First-principles data

1. Ti2Rh (I4/mmm), (001) surface, ending in half a plane of Rh over Ti: DFT-r2SCAN outward relaxation of surface Rh atoms relative to the slab center -0.28 Å
2. cubic rubidium sulphide (111) surface, outermost layer Rb, subsurface S: r2SCAN+rVV10 outward relaxation of surface Rb atoms relative to the slab center 0.02 Å